| crystal | symmetry | system | theory | remark | migration barrier (within the (010) plane) [eV] |
|---|---|---|---|---|---|
| Mo2C | Pbcn | Co migration by the interstitial mechanism, axes a < c < b | HSE06 on r2SCAN geometries | not checked against measurements; a lower path may be missing; a hybrid on so coarse a k-mesh is unreliable in a metal | 0.97 |